Q: What does r2SCAN+U give for ScCrF₆ in P2₁/c, No. 14?
A: The formation enthalpy is -3.66 eV per atom.

Task: estimate the r2SCAN meta-GGA result for Sr₂CuAlO₄ in P4/mmm, No. 123.
Answer: formation enthalpy -2.66 eV per atom

Q: What does DFT (PBE) give for Li6Mn4Sb5 in I-4?
A: The formation enthalpy is -0.22 eV per atom.

Task: estimate the DFT (PBE) result for PbBiO2I in Cmcm.
Answer: formation enthalpy -1.10 eV per atom

Q: What does r2SCAN+U+rVV10 give for MoO₃·H₂O in Cm, No. 8?
A: The formation enthalpy is -1.52 eV per atom.
In the lab, H2MoO4 (phase not stated) shows a formation enthalpy of -250 kcal/mol (298 K).

Q: What does r2SCAN0 give for Li2BeCl4 in Pnma?
A: The formation enthalpy is -1.94 eV per atom.
Experimentally, Li2BeCl4 (phase not stated) has a formation enthalpy of -1320 kJ/mol (298 K).

Q: What does DFT (PBE) give for RbGa3 in I-4m2?
A: The formation enthalpy is -0.16 eV per atom.

Q: What does r2SCAN+rVV10 give for Cu₂SeS₃ in P2₁/m, No. 11?
A: The formation enthalpy is -0.13 eV per atom.

Task: estimate the r2SCAN meta-GGA result for ReMnB in Fmmm, No. 69.
Answer: formation enthalpy -0.32 eV per atom

Q: What does DFT (PBE) give for HfCoGe in Pnma?
A: The formation enthalpy is -0.66 eV per atom.

Q: What does r2SCAN+rVV10 give for TlBiSe2 in R-3m?
A: The formation enthalpy is -0.41 eV per atom.

Q: What does r2SCAN meta-GGA give for MnCuGe in R3m, No. 160?
A: The formation enthalpy is 0.01 eV per atom.